* ordered Sn₂Te₂.₅S₀.₅ (No. 12): PET-MAD-S 1.6 (machine-learned potential) (remark: doubtful: it relaxed to a cell whose proportions differ from the given one's by over 8%) ΔE_f -0.20 eV/atom